We ran r2SCAN on r2SCAN+rVV10 geometries on a C atom (in C11H19O2; bonded to 3 H and C; one of 6 alike) of reacted 2,2,6,6-tetramethyl-3,5-heptanedione (enol) (split into C11H19O2 (on Zr) and H (on O)) on OH-terminated m-ZrO2(-111) (4.5 bridging OH nm⁻²) (0.56 nm⁻² coverage) (remark: other products may be lower) and found that its net Bader charge of the carbon atom in the ground state is 0.00 e, its Bader atomic charge q(C) in the core-hole final state, hole charge counted is -1.11 e, its ΔN_Bader of the adsorbate (core-hole state minus ground state, overestimates charge transfer) is 0.09 and its initial-state C 1s CLS range over like atoms (max − min) is 0.33 eV.